Simulation summary

Cs1 I3 Sn1 [Pnma] | r²SCAN+rVV10 | shear modulus G: 7 GPa | Young's modulus: 19 GPa
Hf1 S1 Se1 [R3m] | GGA-PBE | computed min. direct gap: 1.62 eV